{"compound": "ordered Ge0.5Si2.5N4", "space_group": "I-4", "system": "neutral antisite Ge on the Si sublattice (site 1 of 2), 28-atom supercell, referenced to the pure elements", "method": "DFT (PBE)", "ΔE_f [eV]": 2.5}
{"compound": "Cr3Ga", "space_group": "Pm-3n", "system": "substitutional Hg impurity at the Ga site, 25% Hg substitution", "method": "optB88-vdW", "electronic DOS in a window of about ±0.4 eV centered on the Fermi energy [states/eV per atom]": 0.793}
{"compound": "Ge3C", "space_group": "P-6m2", "system": "neutral Ge vacancy (site 3 of 3), 32-atom cell", "method": "GFN1-xTB (tight binding)", "electronic DOS in a window of about ±0.4 eV centered on the Fermi energy [states/eV per atom]": 0.278}
{"compound": "Au4Cu", "space_group": "C2/m", "system": "(001) surface, 11.7 Å film", "method": "DFT (PBE)", "work function [eV]": 5.0}
{"compound": "ordered Ge0.3Si0.7", "space_group": "Cm", "system": "substitutional Ga impurity at the Si site (site 2 of 7), site fraction 1/21", "method": "MS2", "remark": "doubtful", "calculated largest energy gap near the Fermi level [eV]": 0.612, "experiment": "Ge0.3Si0.7 (alloy, amorphous): optical gap = 1.5 eV (film, hydrogenated amorphous alloy)"}
{"compound": "SnPb3", "space_group": "P3m1", "method": "PET-OMAD-S (machine-learned potential)", "G_VRH [GPa]": 10.55, "Hill Young's modulus E_H [GPa]": 28.45, "elastic stiffness constant C11 [GPa]": 45.46, "elastic stiffness constant C12 [GPa]": 25.47, "elastic stiffness constant C13 [GPa]": 21.13, "elastic stiffness constant C33 [GPa]": 55.23}
{"compound": "TlI", "space_group": "Cmcm", "system": "substitutional Te impurity at the I site, site fraction 1/12", "method": "r2SCAN+rVV10", "remark": "doubtful", "lattice constant a [angstrom]": 4.488, "lattice constant c [angstrom]": 5.213, "average nearest-neighbor distance at the 7-coordinate dopant site [angstrom]": 3.392, "ΔV/V (per-atom volumes) [%]": -1.341}
{"compound": "SrB4S7", "space_group": "Pmn21", "system": "substitutional K impurity at the Sr site, site fraction 1/4", "method": "r2SCAN+rVV10", "remark": "doubtful: the moment doesn't fit the electron count, so bands are partly filled on this k-mesh", "M_tot per cell [Bohr magnetons]": 0.897, "max. atomic spin moment m_s [Bohr magnetons]": 0.141}
{"compound": "GaLuIn2O6", "space_group": "R3", "method": "PBE0", "calculated bandgap energy [eV]": 4.5}
{"compound": "ordered TaAs0.5P0.5", "space_group": "Imm2", "system": "(0 1 0) surface plane, 10.1 Å thick layer", "method": "PET-OMat-S (machine-learned potential)", "surface energy γ [J/m²]": 2.5}
{"compound": "HfGe2SiO8", "space_group": "P2", "system": "neutral O-site vacancy (next to 1 Ge, 1 Hf and 1 Si), 24-atom supercell, referenced to the pure elements", "method": "DFT (PBE)", "ΔE_f [eV]": 5.1}
{"compound": "LuNi2B2C", "space_group": "I4/mmm", "method": "DFT (PBEsol)", "V/N [Å^3/atom]": 10}
{"compound": "CuP2", "space_group": "P21/c", "system": "neutral antisite P on the Cu sublattice, supercell size: 24 atoms", "method": "mBJ", "calculated E_LUMO − E_HOMO [eV]": 0.192}
{"compound": "MnNiTe2", "space_group": "P-3m1", "system": "(10-10) surface plane, 3.5 Å thick layer", "method": "DFT (PBEsol)", "work function [eV]": 4.6}
{"compound": "YB4", "space_group": "P4/mbm", "system": "neutral Y-site vacancy, supercell size: 40 atoms", "method": "r2SCAN meta-GGA", "electronic DOS in a window of about ±0.4 eV centered on the Fermi energy [states/eV per atom]": 0.128}
{"compound": "ordered Si0.5Ge0.5O2", "space_group": "Cmmm", "system": "(1 0 0) surface plane, 9.2 Å thick layer", "method": "DFT (PBE)", "E_vac − E_CBM [eV]": 5.5}
{"compound": "orthorhombic FeTe2", "system": "(0 0 1) surface plane, 3.9 Å thick layer", "method": "DFT (PBEsol)", "remark": "doubtful", "work function [eV]": 4.6}
{"compound": "WTiO4", "space_group": "Cmmm", "method": "DFT (PBE)", "V/N [Å^3/atom]": 11}
{"compound": "zinc-blende SiGe", "space_group": "F-43m", "system": "(110) surface, 3.9 Å film, hydrogen-capped", "method": "DFT (PBEsol)", "z_max − z_min of the non-H nuclei in the slab [angstrom]": 1.912, "smallest separation between two non-hydrogen atoms [angstrom]": 2.377}
{"compound": "MgCd4ZnSe3S3", "space_group": "Pm", "method": "BLYP", "CBM effective mass [m0]": 0.13}
{"compound": "TiIrO4", "space_group": "Cmmm", "system": "(0 1 0) surface plane, 12.9 Å thick layer", "method": "PBEsol+U", "electronic DOS in a window of about ±0.2 eV centered on the Fermi energy [states/eV per atom]": 0.485}
{"compound": "Ba2WReO6", "space_group": "Fm-3m", "system": "neutral Ba-site vacancy, supercell size: 30 atoms", "method": "DFT (PBEsol)", "avg. 1NN radial relaxation around the defect (+ outward, − inward) [angstrom]": 0.011, "maximum host-atom displacement [angstrom]": 0.107}
{"compound": "TiSnO4", "system": "(010) film, about 10 Å thick ({110} on the underlying tetragonal axes)", "method": "RPBE+U", "E_vac − E_CBM [eV]": 5.4}
{"compound": "hexagonal ReB2", "system": "substitutional S impurity at the B site, site fraction 1/16", "method": "r2SCAN meta-GGA", "electronic DOS in a window of about ±0.4 eV centered on the Fermi energy [states/eV per atom]": 0.152}
{"compound": "WMo2S6", "space_group": "Cm", "system": "sheet, 1 layer", "method": "PBE+D3(BJ)", "harmonic mean of the directional hole effective masses [m0]": 0.537}
{"compound": "TiPt3", "system": "(111) film, about 9 Å thick, with Pd for the outermost Pt", "method": "DFT (PBEsol)", "electronic DOS in a window of about ±0.2 eV centered on the Fermi energy [states/eV per atom]": 0.673}
{"compound": "ordered W0.5Mo0.5Se2", "space_group": "P-6m2", "system": "neutral Mo-site vacancy, (0001) biaxial strain ε = +0.75%, 24-atom cell, relative to the pure elements", "method": "PBE+D3(BJ)", "ΔE_f [eV]": 5.3}
{"compound": "ordered In0.75Ga0.25Se0.75S0.25", "space_group": "Pm", "system": "sheet, 1L nanosheet", "method": "r2SCAN+D3(BJ)", "cleavage energy [J/m²]": 0.3}
{"compound": "ordered Sn0.5Si0.5O2", "space_group": "C2221", "system": "(1 1 0) surface plane, 5.1 Å thick layer", "method": "DFT (PBEsol)", "ionization potential [eV]": 8.3}
{"compound": "BeZnSe2", "space_group": "P3m1", "system": "neutral Be-on-Zn antisite, 36-atom cell, from the pure elements", "method": "DFT-LDA", "ΔE_f [eV]": -0.5}
{"compound": "Sr2TiFeO6", "space_group": "Fm-3m", "system": "substitutional Ba impurity at the Sr site, site fraction 1/8", "method": "r2SCAN meta-GGA", "electronic DOS in a window of about ±0.4 eV centered on the Fermi energy [states/eV per atom]": 0.159, "spin polarization near E_F [%]": 91.74, "M_tot per cell [Bohr magnetons]": 16, "max. atomic spin moment m_s [Bohr magnetons]": 3.265}
{"compound": "TiMoAlC", "space_group": "P-3m1", "system": "(11-20) surface plane, 6.0 Å thick layer", "method": "DFT (PBEsol)", "electronic DOS in a window of about ±0.2 eV centered on the Fermi energy [states/eV per atom]": 0.796}